{"compound": "H3C–Si–S–Si–OCH3 dimers", "method": "Quantum ESPRESSO (PBE, equivalent core)", "O 1s CLS [eV]": -0.17, "shift in 2p binding energy of the Si atom on the left [eV]": 0.68, "Si(2p) core-electron binding energy shift at the right atom [eV]": 1.24}
{"compound": "dimerized surface made up of HO–Si(O)–NH–Si–H units", "method": "Quantum ESPRESSO (PBE, equivalent core)", "O 1s CLS [eV]": 0.46, "shift in 2p binding energy of the Si atom on the left [eV]": 2.01, "Si(2p) core-electron binding energy shift at the right atom [eV]": 0.96}